## [Mg(C₂H₄NO₂)(OH)(H₂O)₃](aq), octahedral, singlet, ligand bound by 1 amine N and 1 carboxyl O; ligand, in any protonation state: glycinate
B3LYP-D4/C-PCM with 12 explicit outer waters results
average Mg–O(carboxyl) bond length: 2.089 Å
average Mg–N(amino) bond distance: 2.213 Å
Mg–O(H) bond length (avg.): 2.025 Å
average magnesium–water bond length: 2.120 Å
H-bond count with outer waters (solute as donor): 8
H-bond count with outer waters (solute as acceptor): 6